Calculated properties

compound & space group & system & method & remark & result \\
\hline
tetragonal La₄PdNi & P4/mcc, #124 & (101) slab, 4.7 Å film & WC & doubtful: it includes the strain energy of another functional's geometry & surface energy 1.02 J/m² \\
triclinic Ba₈Zn₃HgAs₂P₆ & P1, #1 & - & GGA-PBEsol & - & volume 29.6 Å³ per atom \\
orthorhombic Sc₃CoCu₂ & Cmmm, #65 & (010) slab, 6.7 Å film & GGA-PBEsol & doubtful & largest spin moment on one atom 0.257 μB \\
cubic Y₃Fe₄Ga₄ & I4̄3m, #217 & (001) slab, 7.3 Å film & GGA-PBEsol & - & work function 4.63 eV \\
rock-salt InAs & Fm-3m & neutral Ag interstitial, 32-atom cell & HISS & doubtful & density of states within about 0.4 eV of the Fermi level 0.379 states/eV per atom \\
monoclinic ordered CdS₀.₆Te₀.₄ & Cm, #8 & neutral vacancy on the S sublattice (site 2 of 3), 30-atom cell, from the pure elements & r²SCAN & - & formation energy 3.03 eV \\
Hf5TiC2N4 & P-3m1 & - & r²SCAN & - & density of states within about 0.4 eV of the Fermi level 0.251 states/eV per atom \\
tetragonal Cs₂VCl₄Br₂ & I4/mmm, #139 & (100) slab, 11.0 Å film & GGA-PBEsol & - & surface energy 0.10 J/m² \\
tetragonal Cu₈Si & I4/mmm, #139 & - & PET-OMat-S (machine-learned potential) & - & shear modulus (Hill average) 49.29 GPa; Young's modulus (Hill average) 132.7 GPa; elastic constant C11 232.7 GPa; elastic constant C12 71.87 GPa; elastic constant C13 127.4 GPa; elastic constant C33 177.2 GPa \\
CsScCdCl6 & P312 & neutral Cd interstitial, 27-atom cell, from the pure elements & optB88-vdW & doubtful: it includes the strain energy of another functional's geometry & formation energy 0.71 eV \\
tetragonal Au₄Al & I4/m, #87 & (110) slab, 10.2 Å film & r²SCAN & - & work function 5.07 eV \\
monoclinic Cd₆S₅Se & Cm, #8 & neutral vacancy on the Cd sublattice (site 3 of 6), 36-atom cell & r²SCAN & - & mean outward shift of the defect site's first shell of neighbours -0.094 Å; largest shift of a host atom 0.212 Å \\
Mn2FeGaC & P4/mmm & neutral Fe-on-Ga antisite, 30-atom cell, from the pure elements & HSE & doubtful: it includes the strain energy of another functional's geometry & formation energy 0.67 eV \\
YInSe3 & P3m1 & neutral In vacancy, 35-atom cell & r2SCAN+D3(BJ) & doubtful & net spin moment of the cell 0.250 μB; largest spin moment on one atom 0.085 μB \\
Ti5ReMo2 & Pmm2 & - & BLYP & - & calculated band gap 0.00 eV \\
orthorhombic V₂Mo₂Ge₃Si₅ & Amm2, #38 & Mn dopant on a vanadium site (next to 3 Ge and 7 Si), 1 in 6 & r²SCAN & - & substitution energy 0.96 eV \\
tetragonal RhAl₈ & I4/mmm, #139 & (101) slab, 10.7 Å film & HSEsol & - & work function 4.27 eV \\
monoclinic Ti₂Co₃NiSi₂Ge₂ & C2, #5 & - & r2SCAN+rVV10 & - & formation energy -0.42 eV per atom \\
trigonal Tl₂CrF₆ & P3̄m1, #164 & - & r²SCAN & - & volume 15.4 Å³ per atom \\
NaGeBiTe3 & P3m1 & (11-20) surface, 10.8 Å film & HISS & - & calculated smallest direct gap 1.285 eV \\
orthorhombic Mn₄RuCo₃ & Pmmm, #47 & Ir dopant on a Ru site, 1 in 4 & MACE-MPA-0 (machine-learned potential) & - & substitution energy -0.59 eV \\
tetragonal CoNi₄ & I4/m, #87 & (110) slab, 7.8 Å film & MEAM (force field) & - & surface energy 2.13 J/m² \\
hexagonal Hf₂AlB₆ & P6/mmm, #191 & - & PET-OMat-S (machine-learned potential) & - & volume 9.5 Å³ per atom \\
SC16 GaAs & Pa-3 & Pt substituting for Ga, 1 in 32 & SCAN+rVV10 & doubtful: it includes the strain energy of another functional's geometry & substitution energy 0.68 eV \\